Simulation summary

FeNi$_2$B [Pnma], under biaxial strain of +1.5% in the (001) plane, other dimensions fixed | DFT (LDA) | density of states within about 0.4 eV of the Fermi level 0.818 states/eV per atom | spin polarisation near the Fermi level -48.39 % | largest spin moment on one atom 2.294 μB
Co$_2$AlSi [Fm$\bar{3}$m], magnetic moments reversed on every other (110) plane | DFT-HSE06 | density of states within about 0.4 eV of the Fermi level 0.312 states/eV per atom | largest spin moment on one atom 0.950 μB | energy relative to the ferromagnetic start 203.4 meV per Co atom